Computed values

Crystal & Space group & System & Theory & Remark & Defect formation energy [eV] \\
\hline
Al₄N₃P & Cmc2₁, #36 & neutral N vacancy (site 2 of 2), 48-atom cell, chemical potentials of the pure elements & PBEsol & - & 4.47 \\
VNb₄C₂N₃ & P3m1, #156 & neutral N vacancy (site 3 of 3), 40-atom cell, chemical potentials of the pure elements & GAM & doubtful: it includes the strain energy of another functional's geometry & 2.19 \\
SrHfPd2 & P4/mmm & neutral Sr-on-Pd antisite, 32-atom cell, from the pure elements & r2SCAN & - & 3.70 \\
Sc₇As₂Te₂ & Imm2, #44 & neutral Te interstitial, 33-atom cell, chemical potentials of the pure elements & r2SCAN & - & -0.08 \\
Ir₂Ti₃Ge₃ & P6̄2m, #189 & neutral Ge vacancy, 24-atom cell, chemical potentials of the pure elements & r2SCAN+SOC & doubtful: it includes the strain energy of another functional's geometry & 2.20 \\
CuNi₆Ge & P6̄m2, #187 & neutral Ni vacancy (site 1 of 2), 24-atom cell, chemical potentials of the pure elements & N12 & doubtful: it includes the strain energy of another functional's geometry & 1.41 \\
Tl₂FrCl₃ & I4/mmm, #139 & neutral Tl-on-Fr antisite defect, 30-atom cell, chemical potentials of the pure elements & r2SCAN+rVV10 & - & 1.87 \\
Sn₂Cs₂O₃ & R3̄m, #166 & neutral O vacancy, 28-atom cell, chemical potentials of the pure elements & r2SCAN+rVV10 & - & 4.23 \\
Au₃NiKC₆N₆ & P312, #149 & neutral C vacancy, 34-atom cell, chemical potentials of the pure elements & r2SCAN+rVV10 & doubtful: it includes the strain energy of another functional's geometry & 3.09 \\
InAuHf & I4/mmm, #139 & neutral In vacancy, 30-atom cell, chemical potentials of the pure elements & PET-OMAD-S (machine-learned potential) & - & 1.14 \\
Zr2PtPdCu2In2 & P-4m2 & neutral Zr-on-Pd antisite, 32-atom cell, from the pure elements & HSE06 & doubtful: it includes the strain energy of another functional's geometry & 3.74 \\
CuRbCl₃ & I4/mmm, #139 & neutral Cl vacancy (6-fold site), 40-atom cell, chemical potentials of the pure elements & r2SCAN & - & 0.88 \\
PdCuZn2 & P4/mmm & neutral Pd vacancy, 32-atom cell, from the pure elements & r2SCAN+rVV10 & - & 1.75 \\
NiNbSi₂ & P4/nmm, #129 & neutral Si-on-Nb antisite defect, 32-atom cell, chemical potentials of the pure elements & r2SCAN & doubtful & 4.78 \\
Pt5AlSn & P4/mmm & neutral Sn-on-Pt antisite (11-fold site), 28-atom cell, from the pure elements & PBEsol & - & -0.15 \\
GaIn₅As₆ & P3m1, #156 & neutral As vacancy (site 3 of 6), 36-atom cell, chemical potentials of the pure elements & LDA & doubtful: it includes the strain energy of another functional's geometry & 2.55 \\
AlCu₃La₂ & P6₃/mmc, #194 & neutral Cu-on-Al antisite defect, 36-atom cell, chemical potentials of the pure elements & PBEsol & - & 0.92 \\
Cd₂MgS₃ & Cm, #8 & neutral Mg vacancy (site 2 of 2), 36-atom cell, chemical potentials of the pure elements & AM05 & doubtful: it includes the strain energy of another functional's geometry & 5.76 \\
Hf3CN2 & P-1 & neutral Hf vacancy (site 1 of 4), 24-atom cell, from the pure elements & PET-OMAD-S (machine-learned potential) & - & 4.50 \\
AuCo₃Sb₁₂ & R3̄, #148 & neutral Co-on-Sb antisite defect (next to 2 Co), 32-atom cell, chemical potentials of the pure elements & r2SCAN+rVV10 & doubtful: it includes the strain energy of another functional's geometry & 1.90 \\
AlGa₂N₃ & Cc, #9 & neutral N vacancy (site 1 of 3), 36-atom cell, chemical potentials of the pure elements & PET-OMat-S (machine-learned potential) & - & 3.70 \\
Al₂O₃ & Cm, #8 & neutral Al vacancy, O-rich limit, 30-atom supercell & LDA & doubtful: it includes the strain energy of another functional's geometry & 5.50 \\
Ca₃N & P6₃/mcm, #193 & neutral H interstitial, Ca-rich limit, 24-atom supercell & PET-MAD-S 1.6 (machine-learned potential) & - & -0.65 \\
Al₈Sc₃La & Cm, #8 & neutral La-on-Sc antisite defect (next to 12 Al and 4 Sc), 36-atom cell, chemical potentials of the pure elements & r2SCAN+SOC & doubtful: it includes the strain energy of another functional's geometry & 0.48 \\